Computed values

## benitoite-type BaSi4O9
diffusion Monte Carlo on cohesion (with LDA's fixed nodes, against r²SCAN+rVV10) results
DMC correction to E_coh: -0.16 eV per atom

## MgZrO3 (space group R3c), (11-26) surface
DFT-r2SCAN results
surface formation energy: 1.78 J m⁻²

## Sb3AsS6 (space group Pmc21)
r²SCAN+rVV10 results
atomic volume: 24.0 Å^3/atom

## rhombohedral Zn3Al2Te6 (space group R3)
DFT-r2SCAN results
calculated density: 5.04 g/cm³
E_hull (compound itself excluded from the hull): 18 meV/atom
E_coh per atom: 2.85 eV per atom